DFT results

Formula, Space group, Case, Theory, Result
tetragonal SnHgTl2Te4, "I-42m, no. 121", temperature: 300, r2SCAN+rVV10, "lattice thermal conductivity along the most conductive direction at 300 K (BTE, r2SCAN) 0.43 W/m-K; κL (avg., isotopically pure, 300 K, r2SCAN-BTE) 0.30 W/m-K; 4-phonon to total scattering rate ratio for heat-carrying modes (phonon BTE, r2SCAN, 300 K) 29.1 %; thermal-conductivity-weighted median phonon mean free path at 300 K from r2SCAN BTE calculations 7.3 nm; a-axis lattice thermal conductivity at 300 K (r2SCAN, phonon BTE) 0.24 W/m-K; lattice thermal cond. κ_latt ∥ b (T = 300 K, r2SCAN, Boltzmann eq.) 0.24 W/m-K"
Zr5AlGe2N, Cmcm, -, r2SCAN, magnetic moment 0.00 Bohr magnetons per atom